Simulation summary

formula & symmetry & system & functional & remark & result \\
\hline
CrKO$_2$ & No. 194 & - & PBEsol+DMFT & not the ground state & largest local d moment surviving at long times in the paramagnet 2.942 μ_B; largest instantaneous d-electron local moment 3.077 μ_B \\
MnCaSb$_2$ & No. 129 & - & PBEsol+DMFT & not the ground state & largest local d moment surviving at long times in the paramagnet 3.824 μ_B; largest instantaneous d-electron local moment 3.914 μ_B \\
AgAu$_2$Nb & No. 123 & - & PBEsol+DMFT & - & largest local d moment surviving at long times in the paramagnet 0.151 μ_B; largest instantaneous d-electron local moment 1.770 μ_B; mass enhancement factor 1.093 \\
ilmenite-type MnCoO$_3$ & - & - & PBEsol+DMFT & - & largest local d moment surviving at long times in the paramagnet 2.956 μ_B; largest instantaneous d-electron local moment 3.136 μ_B \\
Ga$_2$AuRh$_4$Fe & No. 123 & - & PBEsol+DMFT & - & largest local d moment surviving at long times in the paramagnet 2.866 μ_B; largest instantaneous d-electron local moment 3.029 μ_B \\
(11$\bar{2}$0)-oriented FeTaGe surface & No. 186 & 8.1 Å film & PBEsol+DMFT & - & largest local d moment surviving at long times in the paramagnet 2.270 μ_B; largest instantaneous d-electron local moment 2.580 μ_B \\
Al$_3$ZnCo$_2$ & No. 123 & - & PBEsol+DMFT & - & largest local d moment surviving at long times in the paramagnet 0.255 μ_B; largest instantaneous d-electron local moment 1.326 μ_B; mass enhancement factor 1.507 \\
orthorhombic perovskite NbSrO$_3$ & - & - & PBEsol+DMFT & - & largest local d moment surviving at long times in the paramagnet 0.199 μ_B; largest instantaneous d-electron local moment 1.495 μ_B; mass enhancement factor 1.236 \\
SnZnCu$_2$S$_4$ & No. 121 & manganese on the copper site (MnCu), 25% Mn & PBEsol+DMFT & - & largest local d moment surviving at long times in the paramagnet 4.740 μ_B; largest instantaneous d-electron local moment 4.769 μ_B \\
PdCuAsO & P4/nmm & (100) surface, 5.8 Å film & PBEsol+DMFT & - & largest local d moment surviving at long times in the paramagnet 0.330 μ_B; largest instantaneous d-electron local moment 0.889 μ_B; mass enhancement factor 1.276 \\
Co$_3$CrMg$_2$S$_8$ & No. 166 & neutral sulfur on the magnesium site (SMg), 28-atom cell & PBEsol+DMFT & not the ground state & largest local d moment surviving at long times in the paramagnet 3.088 μ_B; largest instantaneous d-electron local moment 3.309 μ_B \\
La3PdGa3Ge2 & P-62m & Bi substituting for Ge, 16.7% Bi & PBEsol+DMFT & - & largest local d moment surviving at long times in the paramagnet 0.028 μ_B; largest instantaneous d-electron local moment 0.780 μ_B \\